First-principles data

Within PBE+D3(BJ), trigonal HfZrSe4 (P-3m1) is found to have a lattice constant a of 3.728 Å and a lattice constant c of 24.23 Å.
Within LDA+SOC, P substituting for Se in PtSeTe (P3m1) (25% P) is found to have a density of states within about 0.4 eV of the Fermi level of 0.305 states/eV per atom.